Formula; System; Theory; Remark; ⁵³Cr quadrupolar coupling constant CQ [MHz]
diamond cubic Si; Sn(Si)-Crᵢ, charge +1, spin 5/2, about C2v symmetry, nucleus: Cr with 9 Si at 2.48 to 2.78 Å and 1 Sn at 2.84 Å, part of the defect and with the most spin; r²SCAN on HSE06 geometries; not checked against measurements; 1.52